First-principles data

Hf3CuBe5 (0001) surface (space group P-62m) by r2SCAN meta-GGA => surface energy 2.4 J/m²
CeZr2C2N (space group P4/nmm) by DFT (PBEsol) => net magnetic moment 0.0 μB per atom
Cs12Br13 (space group C2/m) by r2SCAN+rVV10, with faces that a learned potential relaxed and DFT didn't => formation energy of a 5 nm particle, from slabs that a learned potential relaxed and DFT didn't -1.907 eV per atom
MgPtV2O8 (space group C2/m) by r2SCAN+U => bulk modulus 86 GPa
hafnium pyroarsenate (HfAs2O7) (space group Pa-3) by HSE06 hybrid DFT => computed band gap 6.0 eV
CoMnN2 (space group I-42d) by r2SCAN meta-GGA => volume 10 Å³ per atom
Ni2RuIn6Te (space group Fmm2) by r2SCAN meta-GGA => formation energy -0.1 eV per atom
CdSnSe2 (space group Cmc21), neutral Cd vacancy by r2SCAN meta-GGA => change of the net moment by a vacancy 0.00 μB
TiRe2Si2 (space group I4/mmm) by r2SCAN meta-GGA => volume 14 Å³ per atom
NaMoAs (space group P6_3/m) by HSE06 hybrid DFT => computed band gap 0.2 eV
Ba6Mg2MnSnMo2O18 (space group Immm) by r2SCAN meta-GGA => formation energy -2.7 eV per atom
zirconium diantimonide (ZrSb2) (space group I4/mcm), (211)-oriented surface by r2SCAN meta-GGA => surface energy 1.0 J/m²